Computed values

r2SCAN gives Hg4S2SeTe (P-4m2) a volume per atom of 29.1 A^3/atom.
SG4 predicts that Ni3In2Au (No. 191) has a volume per atom of 16.3 A^3/atom.
PET-OMAD-S (machine-learned potential) predicts that CuCdGaS3 (No. 8) ((001) in-plane biaxial strain of +1.5%) has a volume per atom of 20.5 A^3/atom.
vdW-DF3-opt1 gives PdPtAg2 (No. 22) a volume per atom of 15.9 A^3/atom.
rigid-ion Morse (force field) gives NiAs-type BaO (P63/mmc) a volume per atom of 20.9 A^3/atom.
PBEsol predicts that half-Heusler ScPtSb (No. 216) has a volume per atom of 21.0 A^3/atom.
PET-OMAD-S+D3(BJ) (machine-learned potential) gives SbNSe (No. 14) (remark: doubtful: the cell isn't fully relaxed) a volume per atom of 27.8 A^3/atom.
PBEsol gives L12 FePd3 (Pm-3m) (+3% biaxial strain in the (110) plane) a volume per atom of 14.6 A^3/atom.